Compound  System  Theory  Energy of zero-point vibrations [eV]
gaseous BMe3(PH3)  name: trimethyl(phosphine)boron  ωB97X-D3(BJ)  3.898